## Pb₂Cd₂S₃Te (space group R3m)
PBEsol results
conduction-band effective mass: 0.66 m_e

## scandium indium yttrium nitride Sc₂In₂YN₅ (space group R3m)
PET-OMAD-S+D3(BJ) (machine-learned potential) results
lowest zone-center optical phonon frequency (negative if imaginary): 87.58 cm-1
Tr(κ_L)/3 at 300 K: 10.73 W/m·K
basal-plane (⊥ c) lattice thermal conductivity at T = 300 K: 11.71 W/m·K
c-axis lattice thermal conductivity at 300 K: 8.760 W/m·K
average lattice thermal conductivity of the isotopically pure crystal at 300 K: 10.73 W/m·K

## intermetallic ZrPd₂Au (space group I4/mmm), at 5 GPa
r²SCAN+SOC results
density of electronic states g(E) within roughly 0.2 eV on either side of the Fermi level: 0.313 states/eV per atom
average electron speed at the Fermi level: 6.031 10⁵ m/s

## intermetallic Ta₂W₃V₄ (space group P3̄m1)
HSE06 results
density of electronic states g(E) within roughly 0.2 eV on either side of the Fermi level: 0.885 states/eV per atom

## calcium yttrium sulfide Ca₂YS₃ (space group P3̄m1)
HSE06 results
elastic constant C33: 124.2 GPa
elastic constant C44: 59.64 GPa
ν (Hill average): 0.222
v_L (polycrystal): 6.437 km/s
isotropic aggregate V_S: 3.847 km/s
Debye temperature from elastic wave velocities: 451.5 K

## In₂SbBi (space group P4̄m2)
r2SCAN results
unit-cell edge length a: 4.713 Å
cell parameter along the c axis: 6.640 Å
ρ_calc: 6.309 g/cm3
average nearest-neighbor distance ⟨d_NN⟩: 2.870 Å

## ruthenium aluminum germanide Ru₄Al₃Ge (space group Pmmm)
PET-OMat-S (machine-learned potential) results
K_0: 201 GPa

## intermetallic Mg₂Pb₃ (space group R3̄m)
HISS results
computed energy band gap: 0.00 eV